First-principles data

* silicon on the hafnium site near the interface of a-HfO₂ on a-InGaZn₄O₇, at a depth of 1.0 Å in amorphous HfO₂ from interface 1, 7-fold coordinated by O: HSE06 hybrid DFT (remark: one site in one model; shallow levels aren't counted; includes a wider rearrangement of the stack) most stable charge state over the full EF range of the a-InGaZn₄O₇ bandgap 0.00 e
* interstitial In near the interface of amorphous Al2O3 on amorphous InGaZn4O7, 4.6 Å into the amorphous Al2O3 from interface 1, bonded to 5 O at charge +3, bonded to 1 Al + 3 O at charge +1: r2SCAN meta-GGA (remark: one site in one model; shallow levels aren't counted; includes a wider rearrangement of the stack) most stable charge state over the full EF range of the a-InGaZn₄O₇ bandgap 3 e